DFT results

Calculations on an O atom (bonded to 1 In, 1 Ga and 1 Zn; 3.70 Å from the defect) at an O vacancy holding one H (charge +1; as H on metal; the missing O was bonded to 2 In and 1 Zn; nearest metals In at 2.1 Å, In at 2.1 Å, Zn at 2.3 Å, Ga at 2.9 Å and Zn at 3.1 Å) in amorphous InGaZnO4 with HSE06 on r2SCAN geometries (remark: such values missed their lab check; a learned potential made the glass; the structure isn't a minimum in HSE06) yield a nuclear quadrupole coupling constant C_Q of ¹⁷O of 4.44 MHz.